Crystal; Symmetry; System; Method; V/N [Å^3/atom]
GeIF3; Cmc21; at 3 GPa; rVV10; 18.7